{"compound": "Zr3Zn2", "space_group": "P4/mmm", "method": "DFT-r2SCAN", "computed band gap [eV]": 0.0}
{"compound": "BaSr2Al2Sn2", "space_group": "Immm", "method": "DFT-r2SCAN", "computed band gap [eV]": 0.0}
{"compound": "Pd12Ag3Sb", "space_group": "P4/mmm, #123", "method": "DFT-HSE06", "computed band gap [eV]": 0.0}
{"compound": "Mg3Ir8B6", "space_group": "Fmmm, #69", "method": "DFT-r2SCAN", "computed band gap [eV]": 0.0}
{"compound": "Cu15Ta3Nb2S20", "space_group": "P-42m, #111", "method": "DFT-HSE06", "computed band gap [eV]": 2.7}
{"compound": "Rb3Sr2NpTe6", "space_group": "C2/m, #12", "method": "DFT-HSE06", "computed band gap [eV]": 0.6}
{"compound": "KNiPuS3", "space_group": "Cmcm, #63", "method": "DFT-HSE06", "computed band gap [eV]": 0.0}
{"compound": "C13H14O4", "space_group": "P-1, #2", "method": "DFT-HSE06", "computed band gap [eV]": 5.9}
{"compound": "KNa2NpO4", "space_group": "Fmmm", "method": "DFT-HSE06", "computed band gap [eV]": 3.3}
{"compound": "Ni2CoMn3(PO4)6", "space_group": "P1, #1", "method": "DFT-HSE06", "computed band gap [eV]": 2.1}
{"compound": "Na4Np3PuS8", "space_group": "R-3m", "method": "DFT-HSE06", "computed band gap [eV]": 1.3}
{"compound": "Ca2YScTe4", "space_group": "P2/m, #10", "method": "r2SCAN+rVV10", "computed band gap [eV]": 0.0}
{"compound": "RbDy2Ag3Te5", "space_group": "Cmcm", "method": "DFT-HSE06", "remark": "4f levels left out", "computed band gap [eV]": 1.6}
{"compound": "SnNbCl6", "space_group": "C2/m", "method": "DFT-HSE06", "computed band gap [eV]": 1.1}
{"compound": "Ba2FeWO6", "space_group": "Immm, #71", "method": "DFT-HSE06", "computed band gap [eV]": 1.9}
{"compound": "LaNiB3O7", "space_group": "Cmme, #67", "method": "DFT-HSE06", "computed band gap [eV]": 5.1}